Cu₅Pd₆V (space group C2/m) by HSE06 hybrid DFT (remark: doubtful: it relaxed to a cell whose proportions differ from the given one's by over 8%) → electronic DOS in a window of about ±0.4 eV centered on the Fermi energy 0.371 states/eV per atom
Ga₃Zn₄Ca₂Si (space group P4̄m2) by HSE06 hybrid DFT → electronic DOS in a window of about ±0.4 eV centered on the Fermi energy 0.275 states/eV per atom
AlYCO(112̄0) surface (space group R3̄m), d_slab = 5.2 Å by DFT-LDA (remark: doubtful: it includes the strain energy of another functional's geometry) → surface energy γ 2.2 J/m2
ordered AlP₀.₂As₀.₂Sb₀.₆(112̄0) surface (space group R3m), d_slab = 4.2 Å by DFT-LDA → E_vac − E_CBM 3.7 eV
Au₂LaGe₂ (space group P4/nmm) by r2SCAN meta-GGA → lattice parameter a 4.498 Å, unit-cell edge length c 10.41 Å
Bi₂ScNaO₆ (space group R3), neutral Sc_Bi (site 2 of 2), 30-site supercell, all Δμ = 0 relative to the elemental phases by r2SCAN meta-GGA → energy of formation -6.1 eV
LaSc2Rh9 (space group C2/m) by PET-OMAD-S (machine-learned potential) (remark: without LO-TO splitting) → top zone-centre optical mode 312 cm⁻¹
Pt₈LaCa₃ (space group P1), neutral V_Ca (next to 3 Ca, 1 La and 12 Pt), supercell size: 36 atoms by r2SCAN meta-GGA → electronic DOS in a window of about ±0.4 eV centered on the Fermi energy 0.550 states/eV per atom
TaGaSrO₅(010) surface (space group C2/c), d_slab = 9.2 Å by r2SCAN meta-GGA → E_vac − E_VBM 5.8 eV
BiNbO4 (space group P-1), Si substituting for Bi (6-fold site), 1 in 4 by r2SCAN+rVV10 (remark: doubtful: it includes the strain energy of another functional's geometry) → substitution energy -0.7 eV
BiK₂Rb(112̄0) surface (space group P6̄m2), d_slab = 9.3 Å by WC (remark: doubtful: it includes the strain energy of another functional's geometry) → surface energy γ 0.3 J/m2
Cr₅V₄ (space group I4/mmm) by HSE06 hybrid DFT (remark: doubtful: it includes the strain energy of another functional's geometry) → enthalpy of formation 0.5 eV/atom